Computed values

AgLaBaSe2S [Cmcm, #63]
functional: r2SCAN+rVV10
EFG tensor eigenvalue Vzz for S: -5.43 ×10²¹ V/m²
S quadrupolar asymmetry parameter ηQ: 0.94
S quadrupolar coupling magnitude: 9.11 MHz
highest nuclear quadrupole resonance frequency of sulfur: 5.19 MHz

Al4InRhY [P4/mmm, #123]
functional: r2SCAN meta-GGA
EFG tensor eigenvalue Vzz for Al: 4.50 ×10²¹ V/m²
Al quadrupolar asymmetry parameter ηQ: 0.49
Al quadrupolar coupling magnitude: 15.9 MHz
highest nuclear quadrupole resonance frequency of aluminum: 4.58 MHz

Tl4HgI6 (tetrathallium mercury hexaiodide) [P4/mnc, #128]
functional: r2SCAN+rVV10
EFG tensor eigenvalue Vzz for Tl: 3.98 ×10²¹ V/m²
Tl quadrupolar asymmetry parameter ηQ: 0.45

RuRb3H7 [Fmm2, #42]
functional: r2SCAN meta-GGA
EFG tensor eigenvalue Vzz for Ru: -9.63 ×10²¹ V/m²
Ru quadrupolar asymmetry parameter ηQ: 0.06
Ru quadrupolar coupling magnitude: 107 MHz
highest nuclear quadrupole resonance frequency of ruthenium: 32.1 MHz